{"compound": "Zn2MnO3", "space_group": "Cmc21, orthorhombic", "system": "partner: Pt(111), face: (1 1 0)", "method": "r2SCAN+rVV10", "adhesion energy per unit area on Pt(111) calculated with r2SCAN+rVV10 [J/m2]": 2.11}
{"compound": "Zr9O10", "space_group": "C2, monoclinic", "system": "partner: Pt(111)", "method": "r2SCAN+rVV10", "adhesion energy per unit area on Pt(111) calculated with r2SCAN+rVV10 [J/m2]": 3.72, "ratio of work of adhesion to work of cohesion for the interface with Pt(111) (DFT, r2SCAN+rVV10)": 0.88, "interface energy with Pt(111) (r2SCAN+rVV10) [J/m2]": 0.33}
{"compound": "hexagonal ZrO", "system": "partner: Pt(111), face: (1 0 0)", "method": "r2SCAN+rVV10", "adhesion energy per unit area on Pt(111) calculated with r2SCAN+rVV10 [J/m2]": 4.54, "ratio of work of adhesion to work of cohesion for the interface with Pt(111) (DFT, r2SCAN+rVV10)": 1.08}